Computed values

With PBEsol, we obtain for P substituting for S in Hg4SeS3 (P-43m) (1 in 12) a computed gap between filled and empty levels of 0.000 eV.